r²SCAN gives a neutral Sb vacancy (site 2 of 3) in In7As2Sb5 (C2/m) (42-atom cell) a mean outward displacement of first-shell atoms from the defect site of 0.138 Å and a maximum host-atom displacement Δr_max of 0.168 Å.
r²SCAN predicts that V_Fe^{×} in FeCo3Al2 (P4/mmm, No. 123) (24-atom cell) has a mean outward displacement of first-shell atoms from the defect site of -0.030 Å and a maximum host-atom displacement Δr_max of 0.040 Å.
r²SCAN predicts that V_P^{×} (next to 3 Ga and 1 In) in ordered In0.5Ga0.5P (P3m1, No. 156) (36-atom cell) has a mean outward displacement of first-shell atoms from the defect site of -0.128 Å and a maximum host-atom displacement Δr_max of 0.783 Å.
PBEsol predicts that V_Ba^{×} in BaGd2O4 (Fd-3m, No. 227) (28-atom cell) has a mean outward displacement of first-shell atoms from the defect site of 0.104 Å and a maximum host-atom displacement Δr_max of 0.107 Å.
r²SCAN predicts that V_Si^{×} in SiBi3O7 (P6_3, No. 173) (44-atom cell) has a mean outward displacement of first-shell atoms from the defect site of 0.465 Å and a maximum host-atom displacement Δr_max of 0.947 Å.
r²SCAN gives Rh_Zn^{×} in Sc2Rh5ZnB2 (P4/mbm, No. 127) (40-atom cell) a mean outward displacement of first-shell atoms from the defect site of 0.000 Å and a maximum host-atom displacement Δr_max of 0.071 Å.
r²SCAN gives a neutral S-on-Pb antisite (next to 4 S and 2 Se) in Pb4S3Se (Cmmm) (32-atom cell) a mean outward displacement of first-shell atoms from the defect site of 0.002 Å and a maximum host-atom displacement Δr_max of 0.325 Å.
PBEsol gives V_In^{×} in U2Rh2In (P4/mbm, No. 127) (30-atom cell) a mean outward displacement of first-shell atoms from the defect site of 0.045 Å and a maximum host-atom displacement Δr_max of 0.089 Å.
r2SCAN+D3(BJ) gives a neutral Mo vacancy (site 2 of 2) in WMo3S8 (P-6m2) (48-atom cell) a mean outward displacement of first-shell atoms from the defect site of 0.002 Å and a maximum host-atom displacement Δr_max of 0.044 Å.
r²SCAN gives V_Sc^{×} (site 2 of 2) in Sc3PdAg3O8 (C2/m, No. 12) (30-atom cell) a mean outward displacement of first-shell atoms from the defect site of 0.197 Å and a maximum host-atom displacement Δr_max of 0.308 Å.
HSE06 predicts that a neutral S vacancy (next to 3 Hg and 1 Zn) in HgZnSSe (Pm) (32-atom cell) has a mean outward displacement of first-shell atoms from the defect site of -0.288 Å and a maximum host-atom displacement Δr_max of 0.764 Å.
r²SCAN predicts that Cu_Se^{×} (3-fold site) in SrLaCuSe3 (P-1, No. 2) (36-atom cell) has a mean outward displacement of first-shell atoms from the defect site of -0.027 Å and a maximum host-atom displacement Δr_max of 0.146 Å.
r²SCAN gives V_Se^{×} (site 1 of 2) in ordered ZnS0.5Se0.5 (Pmc2_1, No. 26) (32-atom cell) a mean outward displacement of first-shell atoms from the defect site of -0.284 Å and a maximum host-atom displacement Δr_max of 0.682 Å.
r²SCAN gives V_Al^{×} (site 3 of 3) in TiRh4Al5 (P4/mmm, No. 123) (40-atom cell) a mean outward displacement of first-shell atoms from the defect site of -0.019 Å and a maximum host-atom displacement Δr_max of 0.118 Å.
r²SCAN predicts that V_O^{×} in Fr5PtPoO2 (P4/mmm, No. 123) (36-atom cell) has a mean outward displacement of first-shell atoms from the defect site of 0.071 Å and a maximum host-atom displacement Δr_max of 0.161 Å.
PBEsol predicts that a neutral Te vacancy (next to 3 Au, 2 Ba and 1 La) in BaLaAuTe3 (P21/m) (24-atom cell) has a mean outward displacement of first-shell atoms from the defect site of -0.220 Å and a maximum host-atom displacement Δr_max of 0.636 Å.
r²SCAN gives Ru_Si^{×} in Ru2Si (C2/m, No. 12) (36-atom cell) a mean outward displacement of first-shell atoms from the defect site of 0.013 Å and a maximum host-atom displacement Δr_max of 0.149 Å.
r2SCAN+D3(BJ) gives a neutral Se-on-S antisite in NbW3S2Se6 (Imm2) (24-atom cell) a mean outward displacement of first-shell atoms from the defect site of 0.043 Å and a maximum host-atom displacement Δr_max of 0.050 Å.
r²SCAN gives In_Sc^{×} (site 3 of 3) in ordered Sc0.75In0.25N (Cmmm, No. 65) (32-atom cell) a mean outward displacement of first-shell atoms from the defect site of 0.051 Å and a maximum host-atom displacement Δr_max of 0.082 Å.
r2SCAN+D3(BJ) gives Se_Pt^{×} (site 1 of 4) in TiPt4S3Se7 (P3m1, No. 156) (45-atom cell) a mean outward displacement of first-shell atoms from the defect site of 0.120 Å and a maximum host-atom displacement Δr_max of 0.164 Å.
PBEsol gives V_Pd^{×} (site 4 of 5) in CrPd14Ag (P4/mmm, No. 123) (32-atom cell) a mean outward displacement of first-shell atoms from the defect site of -0.047 Å and a maximum host-atom displacement Δr_max of 0.065 Å.
r2SCAN+rVV10 gives V_F^{×} in PbB2O3F2 (P31m, No. 157) (24-atom cell) a mean outward displacement of first-shell atoms from the defect site of 0.266 Å and a maximum host-atom displacement Δr_max of 0.266 Å.
r²SCAN predicts that C_Si^{×} (site 1 of 6) in ordered Ge0.5Si3Sn0.5C3 (Cm, No. 8) (28-atom cell) has a mean outward displacement of first-shell atoms from the defect site of -0.204 Å and a maximum host-atom displacement Δr_max of 0.232 Å.
r²SCAN predicts that Al_La^{×} in La3RhAl3Ge2 (P31m, No. 157) (27-atom cell) has a mean outward displacement of first-shell atoms from the defect site of -0.082 Å and a maximum host-atom displacement Δr_max of 0.197 Å.